First-principles data

LaMgAu4Zn2 [R-3m, #166] by DFT-r2SCAN => DOS(EF) 0.40 per eV per atom
YScSb [I4/mmm, #139] by r2SCAN+rVV10 => λ at the reflectance dip 580 nm, reflectivity at the bottom of the spectral dip 31 %
KO3 [I4/mcm, #140] by DFT-r2SCAN => Bader volume averaged over K sites 19.9 Å³, Bader volume averaged over O sites 15.2 Å³
Zr3Rh5Si2 [P4/mbm, #127] by DFT-r2SCAN => free-carrier plasma frequency 3.92 eV, RMS Fermi velocity 3.89 ×10⁵ m/s, resistivity–mean free path product (ρλ) 14.1 ×10⁻¹⁶ Ω m², ħω_p,min 1.96 eV, largest intraband plasma frequency 6.19 eV, electrical resistivity times electron mean free path (ρ·λ) for transport along the best axis 6.21 ×10⁻¹⁶ Ω m²
LaNi5Si2 [Immm, #71] by DFT-r2SCAN => ΔHf -0.53 eV atom⁻¹
LiBaAlBi2 [I-4m2, #119] by DFT-HSE06 => theoretical lowest direct bandgap 0.30 eV, theoretical band gap including spin-orbit coupling 0.00 eV
Ca2CoIrN2 [Pmmm, #47] by DFT-r2SCAN => ΔHf -0.73 eV atom⁻¹
LuHI [R-3m, #166] by r2SCAN+rVV10 => electronic density of states N(EF) with SO coupling 0.08 per eV per atom